DFT results

According to ωB97M-V//ωB97X-D3(BJ), Mo–N₂ bond cleavage in gas-phase Mo(N₂) (remark: not checked against measurements) has a BDE(0 K) of -0.02 eV. According to CCSD(T)//ωB97X-D3(BJ), the TeI + I channel of gas-phase TeI₂ dissociation (remark: not checked against measurements) has a BDE(0 K) of 1.45 eV.